DFT results

spinel ZnIn₂O₄ (Fd3̄m) by DFT (PBEsol) (remark: doubtful) → static dielectric constant 11.1
rutile (TiO₂) by DFT (PBEsol) → static dielectric constant 418.5; vs observed: static permittivity = 173 (rutile, single crystal, along the principal crystal axis)
K2BrCl (P4/mmm) by DFT (PBEsol) → static dielectric constant 9.5
Li4SeS (P4/mmm) by DFT (PBE) → static dielectric constant 8.1
Ba₄I₅Cl₃ (Pm) by DFT (r2SCAN) → static dielectric constant 9.1
Li₄H₈O₄Br₃Cl (Pm) by DFT (PBEsol) → static dielectric constant 8.8
KNa₂SbS₄ (I4̄2m) by DFT (r2SCAN) → static dielectric constant 10.4
KCu₃O₂ (R3̄m) by DFT (PBEsol) (remark: doubtful) → static dielectric constant 6.6